DFT results

We ran HISS on Hf2TiSnS8 (C2/m) and found that its calculated smallest direct gap is 1.785 eV and its hole mass (harmonic mean over directions) is 0.830 m_e.
When ZnCaSrP2(0 1 0) surface (Cmc21) (8.0 Å film) is calculated with HSE06, the calculated smallest direct gap is 1.121 eV.